Within PBE, CrFeB₈ (P2/m, No. 10) is found to have an arithmetic mean of the Voigt and Reuss shear moduli of 238.2 GPa, a modulus of elasticity (Hill average) of 553.5 GPa, a ν (Hill average) of 0.162, a longitudinal wave velocity of the polycrystalline aggregate of 11.55 km s⁻¹, a polycrystalline shear wave velocity of 7.334 km s⁻¹ and a Debye temperature ΘD from the average sound velocity of 1238 K.